First-principles data

1. germanium disulfide (GeS2) [#122], (110) plane strained biaxially by +1.2%: PBEsol (remark: without LO-TO splitting) highest Γ-point phonon frequency 393 1/cm
2. delta′-NbN [P63/mmc], +1.5% uniaxial strain along [1-100], other dimensions held: HISS (remark: without LO-TO splitting) highest Γ-point phonon frequency 710 1/cm